According to HSE06, tellurium substituting for oxygen in m-ZrO2 (charge -1, spin 1/2, on the O site with 3 Zr at a mean 2.09 Å, about C1 symmetry, nucleus: Zr with 7 O at 2.04 to 2.30 Å, 3.07 Å from the atom with the most spin) (remark: hardly checked against measurements for such a metal; the orbital term is left out, and may be large; the isotropic part lacks core polarization) has a ⁹¹Zr anisotropic hyperfine coupling constant b (A∥ = a + 2b) of -6.33 MHz.